K$_{3}$AuO$_{2}$ in P4$_{1}$2$_{1}$2, No. 92 by r²SCAN => shear modulus μ 15 GPa, Young's modulus 38 GPa
La$_{12}$NiBi$_{6}$Se$_{5}$ in C2/m, No. 12 by r²SCAN => shear modulus μ 32 GPa, Young's modulus 81 GPa
Mn$_{3}$Co$_{2}$Te in Cmcm, No. 63 by r²SCAN => shear modulus μ 52 GPa, Young's modulus 132 GPa
ordered ScAs$_{0.5}$P$_{0.5}$ in Fd-3m, No. 227 by r²SCAN => shear modulus μ 65 GPa, Young's modulus 159 GPa
diiron nitride (Fe$_{2}$N) in P-1, No. 2 by r²SCAN => shear modulus μ 78 GPa, Young's modulus 204 GPa
HoIr2Si2 in P4/nmm by r²SCAN => shear modulus μ 70 GPa, Young's modulus 188 GPa
Nb6O in P-1 by r²SCAN => shear modulus μ 65 GPa, Young's modulus 175 GPa
Cs$_{3}$BiS$_{3}$ in P2$_{1}$3, No. 198 by r²SCAN+rVV10 => shear modulus μ 7 GPa, Young's modulus 17 GPa